crystal & symmetry & case & method & result \\
\hline
Ti6CN5 & P2/m & +2.4% biaxial strain in the (001) plane & DFT-PBEsol & density of states within about 0.4 eV of the Fermi level 0.392 states/eV per atom; energy relative to the unstrained cell 19.06 meV/atom; mean in-plane stress, positive in tension 13.15 GPa \\
Al3Te4 & Fd-3m & - & PBE+D3 & density of states within about 0.4 eV of the Fermi level 0.273 states/eV per atom \\
Mo3Ru3Al5 & Cm & +1.2% biaxial strain in the (001) plane & DFT (LDA) & density of states within about 0.4 eV of the Fermi level 0.734 states/eV per atom; energy relative to the unstrained cell 3.093 meV/atom; mean in-plane stress, positive in tension 2.681 GPa \\
Mo4CP2 & P-62m & on the lattice of V4CP2 & BLYP & density of states within about 0.4 eV of the Fermi level 0.593 states/eV per atom \\